Simulation summary

Compound; Case; Theory; Shortest Ru–Rh interatomic distance [Å]; q_Bader(Ru solute) [e]; Normal expansion relative to the clean grain boundary [Å]
Ru impurity in a Σ5(001) twist boundary of FCC Rh; Rh-site substitution, solute areal density 2.77 nm⁻²; r2SCAN; 2.61; 0.25; -0.01